With r²SCAN, we obtain for RbCdInI6 [P312] a softest optical mode frequency at q = 0 (negative if unstable) of 29.49 cm-1, an average ε_∞ of 3.706 and a n_∞ (orientational average) of 1.925.
With PET-OMat-S (machine-learned potential), we obtain for MgPd2Y [P4/mmm, #123] a polycrystalline shear modulus in the Voigt-Reuss-Hill approximation of 28.62 GPa, a Young's modulus (Voigt–Reuss–Hill average) of 77.17 GPa, an elastic stiffness c11 of 106.9 GPa, an elastic stiffness c12 of 71.11 GPa, an elastic stiffness c13 of 71.83 GPa and an elastic stiffness c33 of 119.7 GPa.